* rh-indium sesquioxide, -4.5% uniaxial strain along [1-100], other dimensions held: DFT-r2SCAN (remark: doubtful) harmonic average of the effective mass of holes over crystal directions 1.317 m₀
* strontium aluminum niobate (Sr2AlNbO6) (#225): DFT (LDA) (remark: doubtful) harmonic average of the effective mass of holes over crystal directions 1.137 m₀
* MgCd5Se3Te3 (#6): DFT-r2SCAN harmonic average of the effective mass of holes over crystal directions 0.270 m₀
* SbH4Br (#129): GLLB-SC harmonic average of the effective mass of holes over crystal directions 1.116 m₀
* C6H28N6S6Si2 (P-1): DFT-PBEsol (remark: doubtful) harmonic average of the effective mass of holes over crystal directions 5.777 m₀
* aluminium nitride (AlN) (#225), -3% uniaxial strain along [110], other dimensions held: rSCAN harmonic average of the effective mass of holes over crystal directions 0.610 m₀, strain energy 16.56 meV per atom, uniaxial normal stress (compression negative) -22.03 GPa
* orthorhombic tridymite (silicon dioxide) (#20), +1% uniaxial strain along [100]: DFT-HSE06 (remark: doubtful) harmonic average of the effective mass of holes over crystal directions 2.234 m₀
* C8H7PO2 (#4): r2SCAN+D3(BJ) (remark: doubtful) harmonic average of the effective mass of holes over crystal directions 9.216 m₀
* CaZnAsH (#166): DFT-PBEsol harmonic average of the effective mass of holes over crystal directions 0.257 m₀
* Ba2ZrSnO6 (#123): DFT-r2SCAN harmonic average of the effective mass of holes over crystal directions 1.414 m₀
* monoclinic benzene (C6H6) (P21/c), at 1 GPa: HSE06+D3 (remark: doubtful) harmonic average of the effective mass of holes over crystal directions 2.173 m₀
* ScBiO3 (C2/m): N12 harmonic average of the effective mass of holes over crystal directions 2.086 m₀